Q: What does r2SCAN give for the vacancy–sulfur complex (Va(O)–S(O)) in monoclinic HfO₂ (P2₁/c, No. 14) (on the O site with 3 Hf neighbours at a mean 2.08 Å and the O site with 3 Hf neighbours at a mean 2.08 Å, net spin 0 μB at charge +2 and 1 μB at charge +1, in a metastable form at charge +1) (remark: it has rearranged away from the named sites; this method missed its lab check)?
A: The (2+/1+) double donor level above the valence band is 3.55 eV and the (2+/1+) double donor level below the conduction band is 1.03 eV.

Task: estimate the DD-PBE0 on r²SCAN geometries result for one excess Ni atom in amorphous Si-rich silicon nitride (SiN) hydrogenated to 13 at.% H (mean over cells' lowest sites) (remark: not checked against measurements; the glass is a bond-switching model).
Answer: (2+/1+) double donor level above the valence band 0.41 eV and (1+/0) donor level above the valence band 1.50 eV

Task: estimate the HSE06 result for the zirconium–magnesium complex (Zr(Al)–Mg(Al)) in wurtzite AlN (in its lowest form at each charge) (remark: not checked against measurements).
Answer: (0/1-) acceptor level above the valence band 5.02 eV, pressure derivative of the (0/-1) level position above the valence-band maximum 10 meV/GPa and pressure coefficient of the depth of the (0/-1) charge transition level below the conduction band edge 34 meV/GPa

Q: What does r²SCAN with HSE06 band edges give for potassium replacing yttrium (K(Y)) in rhombohedral YOF (R-3m, No. 166) (remark: the host's gap may be too narrow; the carriers probably lie mostly on the host's atoms)?
A: The (1+/1-) transition level above the valence band is 1.26 eV, the (1+/1-) transition level below the conduction band is 5.38 eV, the (1-/2-) double acceptor level above the valence band is 1.58 eV and the (1-/2-) double acceptor level below the conduction band is 5.06 eV.

Q: What does HISS give for magnesium replacing germanium (Mg(Ge)) in quartz-type GeO₂ (net spin 4 μB at charge +2 and 3 μB at charge +1, in a metastable form at charge +1) (remark: it has rearranged away from the named sites; the same atoms are lower as another defect; the spin is unsure; this method missed its lab check)?
A: The (2+/1+) double donor level above the valence band is 1.52 eV and the (2+/1+) double donor level below the conduction band is 5.40 eV.

Q: What does G₀W₀@r²SCAN + r²SCAN relaxation energies give for a gold interstitial (Auᵢ) in Aurivillius-phase SrBi₂Ta₂O₉ (Cmc2₁, No. 36) (remark: a lower state may be missing; spin-orbit coupling matters here, and is left out; less sure for a partly filled d or f shell; the host's gap is unsure; not converged with the cell's size; not checked against measurements)?
A: The (3+/1+) transition level above the valence band is 1.59 eV.

Q: What does r2SCAN give for the hydrogen–chlorine complex (Hᵢ–Cl(C)) in 4H-SiC (P6₃mc, No. 186) (on the quasi-cubic site of C, net spin 0 μB at charge +2 and 1 μB at charge +1) (remark: depends on the cell's size; this method missed its lab check)?
A: The (2+/1+) double donor level above the valence band is 1.80 eV and the (2+/1+) double donor level below the conduction band is 0.81 eV.

Q: What does r²SCAN+rVV10 with HSE06 band edges + a hydrogenic model with r²SCAN's band mass give for Ba on Sb's site in rhombohedral Sb2Te3 (R-3m) (remark: an unsure finite-size correction; spin-orbit coupling matters here, and is left out; this method missed its lab check)?
A: The (0/1-) acceptor level above the valence band is 0.00 eV and the (0/1-) acceptor level below the conduction band is 0.43 eV.